Computed values

Within DFT (r2SCAN), a Nb dopant on a Ta site (NbTa) (6-fold site) in monoclinic Zr2Ta4C5Si (#6) (1/8 substitution) is found to have a DOS near EF (about ±0.4 eV) of 0.293 states/eV per atom. Within r2SCAN+D3(BJ)-ATM, the (100) face of orthorhombic KCd2F5 (#71) (7.0 Å thick) is found to have a calculated Eg^dir of 4.128 eV. Within DFT (r2SCAN), Cu substituting for Pd in Sr2PdNiAs4 (Pm) (1 in 4) is found to have a DOS near EF (about ±0.4 eV) of 0.386 states/eV per atom. Within r2SCAN+D3(BJ)-ATM, an As dopant on a S site (AsS) (site 3 of 5) in monoclinic Mg3Cd3S5Te (#8) (1/15 substitution) (remark: doubtful: it includes the strain energy of another functional's geometry) is found to have a substitution energy E_sub of 2.64 eV.